When a (112)-oriented Pd6AuAl surface (space group P4/mmm) is calculated with DFT-r2SCAN, the adsorption energy of whole H2O in r2SCAN is -0.47 eV.
We ran DFT-r2SCAN on the (111) surface of CaNi7Pt48Zn7Sn (space group F-43m) and found that its adsorption energy of whole H2O in r2SCAN is -0.67 eV.